Formula; Space group; Method; Result
Mo4Al3Ge5; P1; r2SCAN meta-GGA; "density ρ 7.66 g/cm3; energy relative to competing phases 18 meV per atom; E_coh per atom 4.61 eV per atom; density of states at the Fermi level 0.55 per eV per atom"
CH₂O₂F₂·HF; P1̄; r²SCAN+rVV10; "density ρ 2.00 g/cm3; energy relative to competing phases 96 meV per atom; E_coh per atom 4.05 eV per atom"